Calculated properties

We ran PBEsol on the band of the C-C stretch of CH3 bonded to C (mixed with the rock of CH3 bonded to C; the higher in wavenumber of 2 such; 2 modes per cell) at the reacting site after the step O-SiMe3* + [AlMe2(OiPr)]2 → O-Al2Me3(OiPr)2* + SiMe4 (earlier: SiMe3(NMe2) binds at O-H and loses NMe2 as HNMe2) on (101) surface of α-cristobalite SiO2 with 4.9 Q³ silanols/nm² (1.6 nm² cell) (remark: the product may have lower forms) and found that its d_avg of the bonds involved in the stretching mode is 1.514 Å.